DFT results

- cubic gallium arsenide (F-43m, No. 216), [111] tensile deformation with full transverse and shear relaxation: r²SCAN true stress σ at a tensile strain of 1% 1.40 GPa, true stress σ at a tensile strain of 2.5% 3.40 GPa, true stress σ at a tensile strain of 5% 6.49 GPa, true stress σ at a tensile strain of 7.5% 9.10 GPa, true stress σ at a tensile strain of 10% 11.2 GPa, true stress σ at a tensile strain of 12.5% 12.6 GPa
- amorphous oxide of In and Ga in the atomic ratio 1:1, Ga atom (neighbours O at 1.83, 1.87, 1.88, 1.98 and 2.22 Å; nearest metal Ga at 3.09 Å), melt-quench model no. 2, without defects: r2SCAN ΔSCF (remark: not checked against measurements; a learned potential made the glass) EB(Ga 2p) − ⟨EB(Ga 2p, defect-free film)⟩ -0.14 eV
- Rh(OAc) + rearranged OAc⁺ + 2e⁻ channel in the electron ionization of gas-phase Rh(OAc)2: PBE0-D3(BJ)//ωB97X-D3(BJ) (remark: not checked against measurements) 0 K thermochemical limit for the reaction 11.79 eV
- zincblende boron phosphide, Cl interstitial: HSE (remark: a lower state may be missing; this method missed its lab check) (+/0) CTL above the VBM 1.39 eV, donor ionization energy (+/0) 0.58 eV
- the aqueous cleavage of the Si-O bond of Si(CH3)(OH)2-OSiH3 (a cluster model of a low-k organosilicate) by HF with acetic acid, 3 further explicit waters, etchant at 1 mol/L, its parts already together, associative path: PBE0-D3(BJ)/SMD//B3LYP-D4 (remark: this method missed its lab check; in ωB97M-V/SMD it lies below a neighboring minimum, so is no barrier from that side) G_rel of the 2nd TS (H transfer, 25 °C, reference: reactants at infinite separation) 48.4 kJ/mol
- the aqueous cleavage of the Ga-As bond of Ga(OH)2(H2O)-AsH2 (a cluster model of GaAs) by OH⁻, 6 further explicit waters, etchant at 1 mol/L, hydrolysis: LC-ωPBE-D3(BJ)/SMD//B3LYP-D4 (remark: this method missed its lab check; includes the metal's uptake of water; the metal may hold too few waters) Gibbs free energy of the reactant complex relative to the separated reactants at 25 °C -53.4 kJ/mol, Gibbs energy of the intermediate relative to the separated reactants (with the bond broken and no new group other than water on the metal, 25 °C) 19.3 kJ/mol, G_rel of the 2nd TS (H transfer, 25 °C, reference: reactants at infinite separation) 18.7 kJ/mol, free energy of the product complex with respect to the isolated reactants at 25 °C -50.9 kJ/mol
- Nb2N (P-31m), Ag migration by the vacancy mechanism, on Nb's site, paired with a vacancy of Nb, rich limits set by the pure elements or spontaneous vacancies, ignoring other compounds: optB86b-vdW on r2SCAN geometries (remark: the same calculation in r2SCAN missed its lab check; diffusion in real samples may be far faster) activation energy of diffusion with equilibrium vacancies, Nb-rich 6.05 eV, activation energy of diffusion with equilibrium vacancies, N-rich 4.47 eV
- Ru(0001)/amorphous HfO2/Ru(0001) stack, O atom (bonded to 2 Hf at 2.04 to 2.25 Å and 2 Ru at 2.17 to 2.21 Å; 1.7 Å into the amorphous HfO2 from the electrode's outer plane) in a stack: r2SCAN ΔSCF (remark: atoms' shifts narrowly missed their lab check; one small model of the interface; the stack has a lower, rebuilt form; the shift's zero is unsure by a few tenths of an eV) O 1s CLS vs. mean BE in a-HfO2 at 3–5.5 Å from the metal -0.11 eV